Si: the Si(001) surface with 4 Ge added, structure ba5967 was studied in PBEsol, where its ΔE vs. initial structure equals -2.19 eV. HfO2: polar orthorhombic HfO2 with 1 Si added, and 1 Hf and 2 O removed, in charge state +2, structure 30d966 was studied in PBEsol, where its ΔE vs. initial structure equals -0.53 eV.